r²SCAN run on HoRhGe₂ in Immm, no. 71 finished: compression modulus = 125 GPa
r²SCAN run on Sr₂CuAlO₅ in Ima2, no. 46 finished: cell volume per atom = 13 Å^3/atom
r2SCAN+rVV10 run on IrSi₂ in Fm3̄m, no. 225 finished: net magnetization = 0.0 μ_B/atom
r²SCAN run on Al6O3(PO4)4 in C2 finished: enthalpy of formation = -2.9 eV atom⁻¹